DFT results

With BEEF-vdW, we obtain for neutral interstitial H (Hᵢ) in HfTaTi₂Se₈ (Cm) (36-atom cell, from the pure elements) (remark: doubtful: it includes the strain energy of another functional's geometry) an energy of formation of 1.09 eV. Calculations on a neutral Zn vacancy defect (Vac(Zn)) (site 3 of 6) in Zn₆SSe₂Te₃ (Pm) (24-atom cell, from the pure elements) with SevenNet-l3i5+D3(BJ) (machine-learned potential) yield an energy of formation of 1.73 eV. Calculations on a neutral Po-on-Cd antisite in CdPo (F-43m) (32-atom cell, Cd-rich) with HSE06 (remark: doubtful: it includes the strain energy of another functional's geometry) yield an energy of formation of 3.45 eV. Calculations on the neutral Tl self-interstitial (Tlᵢ) in Cs₄TlCl₅ (I4) (40-atom cell, from the pure elements) with HSE06 yield an energy of formation of 1.58 eV. Calculations on a neutral Al vacancy defect (Vac(Al)) in Ga₂AlSb₃ (P6₃mc) (36-atom cell, from the pure elements) with PET-OMat-S (machine-learned potential) yield an energy of formation of 2.10 eV. Calculations on a neutral La vacancy defect (Vac(La)) in LaAlGe (P6̄m2) (24-atom cell, from the pure elements) with PBEsol yield an energy of formation of 3.85 eV. With HSE06, we obtain for a neutral Ge vacancy in LaMnGe (P4/nmm) (24-atom cell, from the pure elements) (remark: doubtful: it includes the strain energy of another functional's geometry) an energy of formation of 2.57 eV. With PET-OMat-S (machine-learned potential), we obtain for a neutral Ti vacancy in DyTi2Ga4 (I4/mmm) (28-atom cell, from the pure elements) an energy of formation of 1.96 eV.